sphalerite ZnSe by PBE → calculated band gap Eg 1.41 eV; vs experimental value: band gap 2.58 eV (298 K, direct)
ordered Cd₀.₅Hg₀.₅S₀.₅Te₀.₅(112̄0) slab (P3m1), thickness t = 8.9 Å by HSE06 → calculated band gap Eg 1.79 eV
ordered Sb₂Se₁.₅Te₁.₅ (Pm) by HSE06@PBE → calculated band gap Eg 0.57 eV; vs experimental value: Sb2Se1.5Te1.5 (alloy): optical gap 0.09 eV (optical properties)
InTe, sheet by HSE06 → calculated band gap Eg 1.83 eV
Mg3Zn2O5 (I4/mmm) by PBE → calculated band gap Eg 2.22 eV
GeSiN2O (Cc) by HSE06@PBE → calculated band gap Eg 5.18 eV
Cs2SnBr3Cl3 (Fmm2) by HSE06@PBE → calculated band gap Eg 2.78 eV
GaAl4P5 (Imm2) by HSE06@PBE → calculated band gap Eg 2.28 eV
NbSiC₂(101̄0) slab (P6₃mc), thickness t = 5.5 Å by r2SCAN → calculated band gap Eg 0.00 eV
Ge4Si3C (R3m), (11-20) surface, 7.5 Å film by PBEsol → calculated band gap Eg 0.00 eV
InAl₂P₂As (P3m1) by HSEsol → calculated band gap Eg 1.98 eV
Te5Se (P2), (100) surface, 11.6 Å film by HSE06@PBE → calculated band gap Eg 0.68 eV
ordered Sn₀.₅Ge₀.₅Sb₂Te₄ (Cm), sheet, 1L nanosheet by HSE06@PBE → calculated band gap Eg 0.47 eV
Sn₂GeSe₆ (P3̄1m), sheet, 2-layer by r2SCAN+rVV10 → calculated band gap Eg 0.68 eV
CdV₂O₆(010) slab (C2/m), thickness t = 3.6 Å by SCAN → calculated band gap Eg 2.87 eV
ordered Ba₀.₅Ca₀.₅TiO₃ (P4mm) by r2SCANh → calculated band gap Eg 3.02 eV
PtNi3 (C2/m), (110) surface, 8.8 Å film by LDA → calculated band gap Eg 0.00 eV
YScInN₃(110) slab (I4mm), thickness t = 9.5 Å by PBE → calculated band gap Eg 0.71 eV
ordered AlSe₀.₅S₀.₅ (P3̄m1), sheet, 3-layer by PBEsol+D3 → calculated band gap Eg 1.38 eV
CuAlNCl(112̄0) slab (P3m1), thickness t = 6.5 Å by PBE → calculated band gap Eg 1.45 eV
Sn3ZnO4 (Pmm2) by HSEsol → calculated band gap Eg 0.93 eV
GaAl2P3 (P3m1), (11-20) surface, 7.8 Å film by HSE06@PBE → calculated band gap Eg 2.10 eV
tetragonal perovskite SrZrO₃ by LDA → calculated band gap Eg 3.54 eV
Sn2GeSi3C6 (P-62m) by HSE06 → calculated band gap Eg 1.56 eV